Calculated properties

Compound & Symmetry & Case & Functional & Remark & Result \\
\hline
rutile SnO2 & P42/mnm & Au substituting for Sn, 12.5% Au & r2SCAN & doubtful & total spin magnetic moment of the cell 0.500 μB; maximum local spin moment 0.210 μB \\
TiMoSe3Te & #156 & neutral tellurium on the titanium site (Te_Ti), 24-atom supercell, referenced to the pure elements & SevenNet-l3i5 (machine-learned potential) & doubtful: it includes the strain energy of another functional's geometry & ΔE_f 4.89 eV \\
La2BiSbTe2 & #115 & neutral bismuth on the lanthanum site (Bi_La), supercell of 24 atoms & PBEsol & - & calculated energy gap between occupied and unoccupied states 0.000 eV \\
La3FeAl3Si2 & #157 & neutral vacancy on the aluminum sublattice (V_Al), supercell of 27 atoms & r2SCAN+rVV10 & - & electronic DOS in a window of about ±0.4 eV centered on the Fermi energy 0.460 states/eV per atom; spin polarisation in the vicinity of the Fermi level -5.52 %; total spin magnetic moment of the cell 6.38 μB; maximum local spin moment 2.558 μB \\